## clean TiN(100), reaction EtI → C2H4I* + H* (by C-H scission, with the H going to the surface's N; EtI = iodoethane), 1.16 nm² periodic slab model
RPBE//r²SCAN+rVV10 results
remark: not checked against measurements
ΔE_rxn (separated reactants → adsorbed products): 1.34 eV

## bare W(110), reaction Hf(NMe2)4 → Hf(NMe2)3* + NMe2* (Hf(NMe2)4 = tetrakis(dimethylamido)hafnium) at a full inhibitor layer of (dimethylamino)dimethyl(octyl)silane (bound by SiMe2(nOct)(NMe2) → SiC11H26N* + CH3*; 1.3 per nm²), 1.48 nm² cell
r²SCAN+rVV10 results
remark: not checked against measurements; a product has no bond to the surface, and might desorb; includes a rearrangement of the surface; the inhibitors move aside, over an unknown barrier
ΔE_rxn (separated reactants → adsorbed products): -0.05 eV